crystal, symmetry, system, theory, remark, result, lab value
Cu2GeTe4Zn, "I-42m, No. 121", -, SG4, -, lowest optical phonon at the zone centre (negative if imaginary) 47.19 cm⁻¹, -
AlIrRuZr, "Imm2, No. 44", -, PBEsol+DMFT, -, largest lasting moment of a d shell in the paramagnet 0.050 μB; largest instantaneous moment of a d shell 1.418 μB, -
Cu2SeSnTe3Zn, "Cm, No. 8", -, GGA-PBEsol, -, density of states within about 0.2 eV of the Fermi level 0.091 states/eV per atom, -
InN3ScY, "P3m1, No. 156", -1.5% biaxial strain in the (10-10) plane, r²SCAN, without LO-TO splitting, highest zone-center phonon frequency 619 cm-1, -
AgAlPd2, "P4/mmm, No. 123", -, PET-OMat-S (machine-learned potential), -, lowest optical phonon at the zone centre (negative if imaginary) 95.87 cm⁻¹, -
ordered In0.5Al0.5N, "P3m1, No. 156", -, DSH, -, computed smallest direct gap 1.916 eV, "In0.5Al0.5N (alloy, wurtzite, P63mc): optical gap 2.56 eV (film, sputtered on sapphire, degenerate n-type 10^20-10^21 cm-3, Burstein-Moss shifted)"
AlCoRu, "Cmcm, No. 63", +1.6% biaxial strain in the (001) plane, rMGGAC, -, net magnetic moment 0.95 μB/atom, -
CrC, Fm-3m, -0.8% biaxial strain in the (110) plane, PET-OMat-S (machine-learned potential), without LO-TO splitting, highest zone-center phonon frequency 450 cm-1, -
Bi2CaMgRb2, "P-4m2, No. 115", -, GGA-PBEsol, -, hole mass (harmonic mean over directions) 0.682 m_e; shear modulus (Hill average) 10.78 GPa; Young's modulus (Hill average) 27.16 GPa; elastic constant C11 39.60 GPa; elastic constant C12 8.35 GPa, -
BiSb3SSeTe4, Cm, -, SevenNet-0+D3(BJ) (machine-learned potential), -, formation energy -0.21 eV/atom, -
AuSn2, "Pnnm, No. 58", -, rev-vdW-DF2, -, density of states within about 0.2 eV of the Fermi level 0.322 states/eV per atom, -
SnZr3, "P6_3/mmc, No. 194", -, HSE, -, lowest optical phonon at the zone centre (negative if imaginary) 58.21 cm⁻¹, -
AlAuZr, "F-43m, No. 216", -1% biaxial strain in the (001) plane, EAM (force field), -, volume 22.7 Å³/atom, -
RbGaH4, F-43m, -, GGA-PBEsol, -, static dielectric constant 5.7, -
MgGa2SnN4, Pmm2, -, GGA-PBEsol, -, elastic Debye temperature 523.5 K, -
BSi2Zr6, "P-62m, No. 189", -, GGA-PBEsol, -, elastic constant C33 220.1 GPa; elastic constant C44 81.19 GPa; Poisson's ratio (Hill average) 0.272; longitudinal speed of sound in a polycrystal 6.110 km/s; transverse speed of sound in a polycrystal 3.419 km/s; elastic Debye temperature 431.1 K, -
KLiBe2Sb2, P-3m1, -, HSE, -, computed band gap 1.57 eV, -
Ca3N2, "P6_3/mmc, No. 194", -, HSE, -, computed smallest direct gap 2.293 eV, "Ca3N2 (α, anti-bixbyite, Ia-3): band gap 1.55 eV"
ordered In0.75Al0.25Sb, "Pmm2, No. 25", -, GGA-PBEsol, without LO-TO splitting, highest zone-center phonon frequency 299 cm-1, -
CGeY2, "R-3m, No. 166", -, LDA (VWN), -, density of states within about 0.2 eV of the Fermi level 0.345 states/eV per atom; mean Fermi velocity 5.227 10⁵ m/s, -
InTi7, "Fm-3m, No. 225", -, r²SCAN, -, density 5.273 g/cm³; mean distance to the nearest neighbour 2.926 Å; lattice constant a 8.275 Å; mean distance from the Ti site to its 12 nearest neighbours 2.926 Å, -
Be2LiGaSe4, I-42m, -, GGA-PBEsol, -, computed smallest direct gap 2.689 eV, -
Al2Ca6CdMg3, "I4mm, No. 107", -, GGA-PBEsol, -, bulk modulus 32 GPa, -
NbW, P4/nmm, -, r²SCAN, -, density 13.66 g/cm³; mean distance to the nearest neighbour 2.776 Å; lattice constant a 3.216 Å; lattice constant c 6.506 Å; mean distance from the Nb site to its 14 nearest neighbours 2.993 Å, -
Cu4YZn2, "I4/mmm, No. 139", +1.5% biaxial strain in the (001) plane, GGA-PBEsol, without LO-TO splitting, highest zone-center phonon frequency 280 cm-1, -
MgPb2SnTe4, "P2/m, No. 10", -, HSE, doubtful, mean electron effective mass 0.22 m_e, -
AlZn2Zr, "P4/mmm, No. 123", -, SOGGA, -, lowest optical phonon at the zone centre (negative if imaginary) 133.9 cm⁻¹, -
ordered CaTe0.2Se0.8, "Immm, No. 71", -, GGA-PBEsol, without LO-TO splitting, highest zone-center phonon frequency 239 cm-1, -
MgIn2SiO6, R-3, -, LDA, -, computed smallest direct gap 2.176 eV, -
BaF6Si, "R-3m, No. 166", "+3% uniaxial strain along [0001], other dimensions held", r2SCAN+SOC, -, computed band gap 8.54 eV, -
NiO2, "P6_3mc, No. 186", +0.75% biaxial strain in the (0001) plane, vdW-DF-cx, doubtful: it relaxed to a cell whose proportions differ from the given one's by over 8%, computed band gap 0.64 eV, -
CuPt-type In0.5Al0.5P, -, -, MACE-MPA-0 (machine-learned potential), -, volume 23.6 Å³/atom, -